Compound, Space group, Functional, Result, observed
AuBe2Ti2 (221) surface, "P4/mbm, no. 127", DFT (PBEsol), surface energy σ 2.63 J m⁻², -
LaTe3, Cmcm, optB86b-vdW, magnetic moment per atom 0.00 μB per atom, -
CdCu2SSnTe3 (010) surface, "Cm, no. 8", DFT (r2SCAN), H2 adsorption energy ΔE_ads in the molecular state from r2SCAN -0.07 eV, -
Bi4O7, "P-1, no. 2", DFT (r2SCAN), density ρ 9.14 g cm⁻³; E_hull (compound itself excluded from the hull) -14 meV/atom; crystal binding energy relative to isolated atoms 3.80 eV/atom, -
tetrafluoroammonium tetrafluoroborate ((NF4)(BF4)), "Pbcm, no. 57", G₀W₀@r2SCAN, calculated spin-orbit-corrected G0W0 minimum direct gap 10.91 eV; calculated difference between the direct and fundamental band gaps (G0W0+SOC) 0.08 eV, -
stannite Cu2GeHgS4 (001) surface, -, r2SCAN+rVV10, ionization energy 5.12 eV, -
CdI2-type magnesium iodide, -, rev-vdW-DF2, enthalpy of formation -1.09 eV/atom, "formation enthalpy = -366.94 kJ/mol, or -1.2677 eV/atom (298 K)"
titanium silicon carbide MAX phase (10-10) surface, -, the study of adsorption in HSE06+D4 (starting from r2SCAN's structures), ΔE_Cl* (HSE06+D4) -2.13 eV, -